Simulation summary

We ran PBEsol on Ti2ZrC3 (I4/mmm) and found that its crystal density is 5.634 g cm⁻³, its mean NN distance is 2.137 Å, its lattice parameter along the a axis is 3.148 Å, its unit-cell parameter c is 13.26 Å and its average distance from the Ti site to its 6 nearest neighbors is 2.209 Å.
We ran PBEsol on RbInTe2 (I4/mcm) and found that its crystal density is 5.350 g cm⁻³, its mean NN distance is 3.039 Å, its lattice parameter along the a axis is 8.770 Å, its unit-cell parameter c is 7.353 Å and its average distance from the Rb site to its 10 nearest neighbors is 3.718 Å.
When Pb2ZnTe3 (P-3m1) is calculated with PBEsol, the crystal density is 8.078 g cm⁻³, the mean NN distance is 3.043 Å, the lattice parameter along the a axis is 4.341 Å, the unit-cell parameter c is 10.87 Å and the average distance from the Zn site to its 6 nearest neighbors is 2.908 Å.
When MgLi2 (Fd-3m) is calculated with PBEsol, the crystal density is 1.075 g cm⁻³, the mean NN distance is 2.911 Å, the lattice parameter along the a axis is 7.785 Å and the average distance from the Li site to its 6 nearest neighbors is 2.752 Å.